First-principles data

compound & space group & system & experiment & method & remark & result \\
\hline
Bi$_{2}$Sb$_{2}$SeTe$_{5}$ & Cm & freestanding sheet, 2L & - & HSE06@PBE & doubtful & valence band maximum below the vacuum level 4.98 eV \\
ordered In$_{0.6}$Ga$_{0.2}$Al$_{0.2}$Sb & R3m & neutral Ga-on-Sb antisite defect (site 4 of 5), 40-atom cell & - & PBE+D3(BJ) & doubtful: the moment doesn't fit the electron count, so bands are partly filled on this k-mesh & net magnetic moment of the simulation cell (spin only) 0.747 μB; highest spin moment of any atom 0.153 μB \\
GaAl$_{2}$P$_{2}$As & Imm2 & (010) surface plane, 5.9 Å thick film & - & PET-OMat-S (machine-learned potential) & - & surface energy 0.94 J m⁻² \\
Al$_{2}$NP & P3m1 & (11$\bar{2}$0) surface plane, 7.0 Å thick film & - & PBE+D3(BJ) & - & valence band maximum below the vacuum level 5.32 eV \\
ordered ZnS$_{0.5}$Te$_{0.5}$ & P3m1 & (11$\bar{2}$0) surface plane, 6.1 Å thick film & - & HSE06@PBE & - & calculated E$_{g}$ (direct) 3.071 eV \\
Al$_{3}$Ga$_{2}$AsSb$_{4}$ & Imm2 & (100) surface plane, 8.7 Å thick film & - & PBE & - & calculated E$_{g}$ (direct) 0.596 eV \\
Ge3N4 & I-43d & neutral Ge interstitial, 28-atom cell & - & HSE06@PBE & - & calculated largest E$_{g}$ near the Fermi energy 1.800 eV; calculated energy gap between occupied and unoccupied states 1.800 eV \\
C5Si & P3m1 & under +0.75% of biaxial strain in the (0001) plane ({111} on the underlying cubic axes) & - & non-SCC DFTB+LJ (tight binding) & - & calculated largest E$_{g}$ near the Fermi energy 5.227 eV; calculated energy gap between occupied and unoccupied states 5.227 eV \\
ordered Zr$_{0.5}$Ti$_{0.5}$N & R$\bar{3}$m & (11$\bar{2}$0) surface plane, 4.7 Å thick film & - & optB88-vdW & - & calculated E$_{gap}$ 0.00 eV \\
cubic AlP & - & Hg on the Al site (Hg$_{\mathrm{Al}}$), 1-in-27 replacement & undoped AlP (zincblende, F-43m): band gap = 2.4 eV (indirect) & HSE06 & - & calculated largest E$_{g}$ near the Fermi energy 1.698 eV; calculated energy gap between occupied and unoccupied states 0.113 eV; highest spin moment of any atom 0.076 μB \\
SnO$_{2}$ & P3$_{1}$21 & (10$\bar{1}$0) surface plane, 10.6 Å thick film & - & r2SCAN & doubtful: it includes the strain energy of another functional's geometry & surface energy 0.19 J m⁻² \\
rock-salt PbTe & Fm-3m & (001) surface, 9.7 Å film & - & r2SCAN & - & average distance from each atom to its closest neighbor 3.170 Å; film thickness (nucleus to nucleus) 6.450 Å; shortest interatomic distance d$_{min}$ 3.114 Å \\
Ga$_{3}$P$_{2}$As & I$\bar{4}$m2 & (100) surface plane, 3.9 Å thick film & - & LDA & - & average distance from each atom to its closest neighbor 2.286 Å; film thickness (nucleus to nucleus) 4.374 Å; shortest interatomic distance d$_{min}$ 2.256 Å \\
Bi$_{2}$Sb$_{2}$Se$_{3}$Te$_{3}$ & Cm & (010) surface plane, 8.4 Å thick film & - & PET-MAD-S 1.6 (machine-learned potential) & - & surface energy 0.20 J m⁻² \\
In$_{6}$Al$_{2}$Sb$_{7}$As & Cm & - & - & PET-OMAD-S (machine-learned potential) & - & bulk modulus B$_{0}$ 45 GPa \\
BeNi & Pm-3m & - & - & LDA & - & near-Fermi-level density of states (DOS, window half-width ≈ 0.2 eV) 0.482 states/eV per atom; average v$_{F}$ 4.390 10⁵ m/s \\